Calculated properties

Crystal	Space group	System	Theory	γ_surf [J/m²]
FeSiV2	Ama2	(100) surface plane	r²SCAN	2.53